First-principles data

Task: estimate the r2SCAN+rVV10 result for a V atom (in Cl2H2NV; bonded to N and 2 Cl, and to O of the surface) of the adsorbed product of the step O-VCl3* + NH3 → O-VCl2(NH2)* + HCl (earlier: VCl4 binds at O-H and loses Cl as HCl) on α-cristobalite SiO2(101) surface with 4.9 single silanol groups per nm² (θ = 0.61 nm⁻²) (remark: the product may have lower forms).
Answer: bond length d(V-N) 1.79 Å, minimum V–Cl bond length 2.16 Å, longest V–Cl bond length 2.22 Å, adsorbate–substrate bond distance d(V–O) 1.76 Å and height above the topmost non-hydrogen atom of the adsorbate-free surface 1.3 Å